Simulation summary

A sulfur monovacancy in Cu2Ga2TeS3 (C2) (crystallographic site 4c, frac. coords. [0.25, 0.28, 0.75]) was studied in r2SCAN with HSE06 band edges (remark: further charges may be stable), where its zero-phonon line (ZPL) for hole capture at q = -1 equals 1.36 eV, its lattice relaxation energy for hole capture by the -1 charge state equals 0.51 eV, its photoluminescence peak energy for radiative recombination of a valence-band hole with the defect in charge state -1 equals 0.85 eV and its emission linewidth at 300 K for hole capture by the -1 charge state equals 0.38 eV.
Within HSE06, O vacancy in BaY2O4 (Pnma) (site 4c at 0.07 0.25 0.57) (remark: further charges may be stable) is found to have an emission linewidth at 300 K for hole capture by the +1 charge state of 0.58 eV.
The (100) surface plane of SrV(BO3)2 (P-1) (terminated by a half-occupied layer of O, with B, O, a half-occupied layer of O and SrV beneath, from the bulk band edges) was studied in r2SCAN+U, where its conduction band minimum below the vacuum level equals 4.80 eV.
Within HSE06, interstitial Zn in CaZn3O4 (Cm) (remark: further charges may be stable) is found to have a trap level Et − Ev (+/2+) of 2.85 eV, a trap depth Ec − Et (+/2+) of 0.17 eV, a trap level Et − Ev (0/+) of 2.98 eV and a donor ionization energy (0/+) of 0.04 eV.
Within PBE0, In on Sn's site next to Zn on Sn's site in rutile SnO2 (P42/mnm) (remark: the host may rearrange around In_Sn–Zn_Sn(-1)) is found to have a trap level Et − Ev (2-/-) of 1.94 eV.
Within HSE06, the (012) surface plane of Sb2S6O21 (P-1) (terminated by O (out of SbSO), with SO (out of SO4), 2 O, Sb (out of SbO), a half-occupied layer of O, O (out of SbO), SO, S, 3 O (out of SO4), O, 3 O, O, S2O6, SbS (out of SbSO) and SbSO beneath, from the bulk band edges) is found to have an ionization potential (IP) of 9.39 eV.
The vacancy-silicon pair (V(In)–Si(Ga)) in IGZO (InGaZnO4) (P2/m) (alloy in an ordered configuration) was studied in HSE06 (remark: Si_Ga–v_In can rearrange into a lower defect), where its trap level Et − Ev (2-/-) equals 1.22 eV and its trap depth Ec − Et (2-/-) equals 1.76 eV.
The (101) surface plane of MgZnPtO4 (Imma) (terminated by a half-occupied layer of Mg, with Zn beneath) was studied in r2SCAN, where its energy of filled surface states above the top of the valence band equals 0.23 eV and its directionally averaged tensile surface stress equals -1.3 N/m.
The (101) surface plane of Ir3Ge (I4/mcm) (Ir-terminated, with IrGe beneath) was studied in r2SCAN, where its directionally averaged tensile surface stress equals 4.1 N/m.
Gallium on the sulfur site in gallium(III) sulfide (Ga2S3) (Imm2) (Wyck. 4d, x/a = 0, y/b = 0.33, z/c = 0.24) was studied in HSE06 (remark: further charges may be stable), where its trap level Et − Ev (-/+) equals 1.11 eV and its trap depth Ec − Et (-/+) equals 1.47 eV.
The (10-10) surface of La3AuSiS7 (P63) (ending in half a plane of Au over S) was studied in r2SCAN, where its directionally averaged tensile surface stress equals 1.3 N/m.
Within r2SCAN, the (0001) surface plane of La6WO12 (R-3) (terminated by 3 O, with 3 O and 3 La beneath) is found to have an energy of filled surface states above the top of the valence band of 0.23 eV and a directionally averaged tensile surface stress of 1.3 N/m.
Nitrogen on the gallium site in InGa7N8 (Cm) (Wyckoff site 4b, x = 0.34, y = 0.25, z = 0.17) was studied in r2SCAN with HSE06 band edges (remark: further charges may be stable), where its no-phonon line energy for electron trapping by the defect in charge state +1 equals 1.52 eV, its lattice relaxation energy for electron capture by the +1 charge state equals 1.26 eV, its mean energy of the phonons coupled to electron capture by a center of charge +1 equals 36 meV, its lower bound on the electron–phonon coupling strength (Huang–Rhys S) for electron capture at defect charge +1 equals 34.8 and its classical electron capture barrier ΔEb (initial charge +1) equals 0.01 eV.
Within HSE06, the (210) surface of Ba6ZrS8 (Fm-3m) (ending in Ba2S2 (out of Ba4S2) over S, from the bulk band edges) is found to have a conduction band minimum below the vacuum level of 2.15 eV.
Within HSE06, the (010) surface of LaLuO3 (Pnma) (ending in half a plane of LaO over O, from the bulk band edges) is found to have an ionization potential (IP) of 4.81 eV.
A substitutional nickel impurity at the platinum site in CaCl2-type platinum dioxide (chemical potentials set by the host's decomposition products) was studied in r2SCAN with HSE06 band edges (remark: further charges may be stable), where its defect formation energy of the 0 charge state for EF at the valence band edge equals 1.02 eV, its defect formation energy of the -1 charge state for EF at the valence band edge equals 2.03 eV and its defect formation energy of the -2 charge state for EF at the valence band edge equals 3.46 eV.
Within r2SCAN, the (110) surface of Ta6VPt (Pm-3) (ending in VPt over 2 Ta and, on the other side, ending in 2 Ta over 2 Ta and 2 Ta) is found to have a mean surface energy γ of 2.94 J/m² and a tensile surface stress averaged over both faces and all in-plane directions of 2.1 N/m.
Within r2SCAN+rVV10 with HSE06 band edges, an oxygen monovacancy in vanadium(V) oxyfluoride (VOF3) (P21/c) (chemical potentials set by the host's decomposition products) (remark: further charges may be stable) is found to have a defect formation energy of the +2 charge state for EF at the valence band edge of -3.36 eV, a defect formation energy of the +1 charge state for EF at the valence band edge of -2.10 eV and a defect formation energy of the 0 charge state for EF at the valence band edge of 1.42 eV.
Within HSE06, the (100) surface plane of LaCuMgSe3 (P21/m) (Se-terminated, with Mg beneath, from the bulk band edges) is found to have a conduction band minimum below the vacuum level of 4.38 eV.
Within r2SCAN+U, the (10-11) surface plane of Tl2Nb6VCl18 (R-3) (Cl-terminated, with V beneath and, on the other side, Cl-terminated, with 2 Cl beneath) is found to have a mean surface energy γ of 0.22 J/m² and a tensile surface stress averaged over both faces and all in-plane directions of -0.1 N/m.
Within r2SCAN, the (21-31) surface plane of niobium monosulfide (NbS) (P-6m2) (Nb-terminated, with S beneath and, on the other side, S-terminated, with Nb beneath) is found to have a mean surface energy γ of 1.08 J/m² and a tensile surface stress averaged over both faces and all in-plane directions of 1.4 N/m.
Germanium on the nitrogen site in BeGeN2 (Pna21) (site at 0.09 0.63 0.39, multiplicity 4, Wyckoff letter a) was studied in r2SCAN with HSE06 band edges (remark: further charges may be stable), where its zero-phonon line (ZPL) for hole capture at q = -1 equals 3.08 eV, its lattice relaxation energy for hole capture by the -1 charge state equals 0.62 eV, its average phonon energy ⟨ħω⟩ for hole trapping at a defect of charge -1 equals 93 meV, its lower limit of the Huang-Rhys parameter for hole capture at q = -1 equals 6.6, its classical activation energy for non-radiative capture of a hole by the defect with charge -1 equals 2.46 eV and its photoluminescence peak energy for radiative recombination of a valence-band hole with the defect in charge state -1 equals 2.46 eV.
The (111) surface plane of La7GdO12 (I212121) (O-terminated, with 2 O beneath, from the bulk band edges) was studied in r2SCAN, where its conduction band minimum below the vacuum level equals 1.38 eV.
Within r2SCAN, a substitutionally disordered alloy of Ge1−xSnx (x = 0.256) (Fd-3m) is found to have a heat of mixing of 46.9 meV/atom, an Ω (regular solution model) of 0.246 eV per shared site, a volumetric mass density of 5.44 g/cm^3 and a volume in excess of the Vegard's law prediction of 0.4 %.